Fe₆NbGe₆ (space group P6/mmm), (101̄1) surface plane, d_slab = 7.7 Å
functional: PET-OMat-S (machine-learned potential)
surface energy: 1.28 J/m2

NbS₂Cl₂ (space group C2/m), free-standing 2D crystal, 1-layer slab
functional: HSE06@PBE
EA: 3.44 eV

alpha-Bi, (112̄0) surface plane, d_slab = 11.5 Å
functional: PBEsol
remark: doubtful: it includes the strain energy of another functional's geometry
surface energy: 0.43 J/m2
experimental value: Bi (phase not stated): mean surface energy 0.55 J/m² (523 K, approximate value)

CdBiS2Br (space group C2/m), (100) surface, 13.2 Å film
functional: r2SCAN
ionization energy: 5.29 eV

halite (NaCl), (1 1 0) surface plane, d_slab = 4.0 Å
functional: PBEsol
surface energy: 0.31 J/m2
experimental value: NaCl (Fm-3m): surface energy 0.3 J/m² (single crystal)

CsTlClI (space group P4mm), (110) surface, 13.7 Å film
functional: PBEsol
surface energy: 0.08 J/m2

tetragonal HfO₂, (1 0 0) surface plane, d_slab = 7.1 Å
functional: vdW-DF-cx
EA: 2.03 eV
experimental value: HfO2 (phase not stated): electron affinity 2.5 eV

Ga2AlAs2Sb (space group I-4m2), (100) surface, 6.3 Å film
functional: PBE
EA: 4.72 eV